Calculated properties

According to r2SCAN, Ga2Pt3Sc (P63/mmc, #194) has a Re(ε) at 633 nm of -0.20 and an imaginary relative permittivity (2nk) at 633 nm of 12.
According to r2SCAN, LaNiPtSn2 (P4/nmm) has a Re(ε) at 633 nm of -4.3 and an imaginary relative permittivity (2nk) at 633 nm of 15.
At the r2SCAN level, Ca3Rh4P4 (Immm) shows a Re(ε) at 633 nm of -2.1 and an imaginary relative permittivity (2nk) at 633 nm of 16.
According to r2SCAN, La2Pt3RhSn4 (P-4m2, #115) has a Re(ε) at 633 nm of -0.82 and an imaginary relative permittivity (2nk) at 633 nm of 15.
At the r2SCAN level, cubic double perovskite Ba2CaO6Os shows a Re(ε) at 633 nm of 5.4 and an imaginary relative permittivity (2nk) at 633 nm of 0.10.
According to r2SCAN, AgCa2 (Pnma, #62) has a Re(ε) at 633 nm of -9.5 and an imaginary relative permittivity (2nk) at 633 nm of 5.2.
At the r2SCAN level, GaMnRhZn (F-43m, #216) shows a Re(ε) at 633 nm of 0.62 and an imaginary relative permittivity (2nk) at 633 nm of 12.
According to r2SCAN, V5Si3B (P63/mcm) has a Re(ε) at 633 nm of -0.03 and an imaginary relative permittivity (2nk) at 633 nm of 18.